First-principles data

Q: What does PBEsol on HSE06 geometries give for a P substitutional on Si (P_Si) in ZrSiO₄ (space group #141) (charge 0, spin 1/2, about Cs symmetry, nucleus: O with 1 Si at 1.63 Å and 2 Zr at 2.09 to 2.33 Å, 2.33 Å from the atom with the most spin) (remark: this charge is never the stable one; not a gapped ground state in this method)?
A: The isotropic part of the ¹⁷O hyperfine tensor is 1.11 MHz, the anisotropic part b of the ¹⁷O hyperfine interaction (A∥ = a_iso + 2b) is -0.42 MHz, the ¹⁷O nuclear quadrupole coupling e²Qq/h is -2.59 MHz and the N↑ − N↓ in the atom's Voronoi cell is 0.006 electrons.